hydroxylated m-HfO₂(1̄11) slab with 2.3 singly coordinated and 2.3 bridge-bonded OH groups per nm² of surface, C atom (bonded to H, 2 C and Co; one of 5 alike) of intact adsorbed CoCp(CO)2, coverage = 0.76/nm2 / r2SCAN ΔSCF on r2SCAN+rVV10 geometries (remark: its lab check passed, but had no case like this; a bond of the surface opens; less sure, as electrons probably drifted into a level that the hole pulls down) / C 1s BE (vs. E_vac of the adsorbate-free surface, one-point calibration to experiment): 289.78 eV
dried a-SiO₂ with strained, exposed Si atoms and 1.4 free OH groups per nm², C atom (in C2H6N; bonded to 3 H and N; one of 2 alike) of reacted SiH(NMe2)3 (split into C4H13N2Si (on O) and C2H6N (on Si)), coverage = 0.69/nm2 / HSE06 ΔSCF on r2SCAN+rVV10 geometries (remark: its lab check passed, but had no case like this; one small patch, and a learned potential made the glass; the surface is metastable, as it has a lower form; other products may be lower) / C 1s BE (vs. E_vac of the adsorbate-free surface, one-point calibration to experiment): 291.59 eV
bare amorphous InGaZnO4, C atom (bonded to 3 H and N; one of 8 alike) of intact adsorbed Hf(NMe2)4, coverage 0.86 per nm² / r2SCAN ΔSCF on r2SCAN+rVV10 geometries (remark: its lab check passed, but had no case like this; one small patch, and a learned potential made the glass; partly dissociated, with a bond stretched by over 18%) / C 1s BE (vs. E_vac of the adsorbate-free surface, one-point calibration to experiment): 291.50 eV
Si(100)-(2×1), with one NH2 and one H on each dimer, and every NH2 on the same side of the row, C atom (in CO; bonded to O, and to N and Si of the surface) of reacted CO (turned into CH2NO (with NH2 from the slab, on Si)), coverage 0.85 per nm² / HSE06 ΔSCF on r2SCAN+rVV10 geometries (remark: other products may be lower; less sure, as electrons probably drifted into a level that the hole pulls down) / C 1s BE (vs. E_vac of the adsorbate-free surface, one-point calibration to experiment): 291.23 eV
bare Mo(110), C atom (in C4H10Al; bonded to 2 H, C and Al) of reacted AlEt3 (split into C4H10Al (on Mo) and C2H5 (on Mo)), coverage 0.89 per nm² / r2SCAN ΔSCF on r2SCAN+rVV10 geometries (remark: its lab check passed, but had no case like this; other products may be lower) / binding energy E_b of the carbon 1s level with respect to the Fermi energy after calibration to one experimental line: 283.57 eV
hydroxylated α-Al₂O₃(0001) (15.3 bridging OH/nm²), C atom (in C2H5Al; bonded to 2 H, C and Al) of the adsorbed product of the step O-H* + O-AlEt2* → (O)2AlEt* + C2H6 (earlier: AlEt3 monomer binds at O-H and loses Et as C2H6), coverage = 0.73/nm2 / r2SCAN ΔSCF on r2SCAN+rVV10 geometries (remark: its lab check passed, but had no case like this; the product may have lower forms) / C 1s BE (vs. E_vac of the adsorbate-free surface, one-point calibration to experiment): 288.11 eV
clean (111) surface of rhodium, C atom (in C10H10Co2O4; bonded to O and Co, and to 3 Rh of the surface) of reacted dicobalt hexacarbonyl tert-butylacetylene (split into C10H10Co2O4 (on Rh) and 2 × CO (on Rh)), coverage = 1.01/nm2 / r2SCAN ΔSCF on r2SCAN+rVV10 geometries (remark: its lab check passed, but had no case like this; other products may be lower) / binding energy E_b of the carbon 1s level with respect to the Fermi energy after calibration to one experimental line: 285.46 eV
Ru(0001)-(2×2) with 0.25 ML of O in hcp sites, C atom (bonded to 3 H and Pt; one of 2 alike) of intact adsorbed Pt(MeCp)Me3, coverage = 0.99/nm2 / PBEsol ΔSCF on r2SCAN+rVV10 geometries (remark: its lab check passed, but had no case like this; partly dissociated, with a bond stretched by over 18%) / binding energy E_b of the carbon 1s level with respect to the Fermi energy after calibration to one experimental line: 283.97 eV
bare (010) surface of NiSi (space group Pnma, b < a and b < c), C atom (bonded to H and 2 C, and to Si of the surface; one of 2 alike) of intact adsorbed NiCp2, coverage = 0.89/nm2 / r2SCAN ΔSCF on r2SCAN+rVV10 geometries (remark: its lab check passed, but had no case like this; the thin slab distorts; the surface is metastable, as it has a lower form; partly dissociated, with a bond stretched by over 18%) / binding energy E_b of the carbon 1s level with respect to the Fermi energy after calibration to one experimental line: 283.93 eV
clean RuAl(110) surface, C atom (in C5MoO5; bonded to O and Mo, and to 2 Ru and Al of the surface) of reacted Mo(CO)6 (split into C5MoO5 (on Al and Ru) and CO (on Al and Ru)), coverage = 1.00/nm2 / RPBE ΔSCF on r2SCAN+rVV10 geometries (remark: its lab check passed, but had no case like this; other products may be lower) / binding energy E_b of the carbon 1s level with respect to the Fermi energy after calibration to one experimental line: 285.02 eV